Computed values

## bare Cu(100), surface Cu atom (bonded to 8 Cu; level with the surface's top heavy atom; one of 16 alike)
r2SCAN ΔSCF on r2SCAN+rVV10 geometries results
Fermi-referenced Cu 2p3/2 XPS binding energy calibrated to a single measured peak: 932.43 eV
Cu 2p3/2 binding energy shift relative to the substrate peak: -0.37 eV
initial-state Cu 2p3/2 chemical shift referenced to the substrate signal: -0.64 eV
final-state term of ΔEB(Cu 2p3/2) relative to the substrate peak: 0.27 eV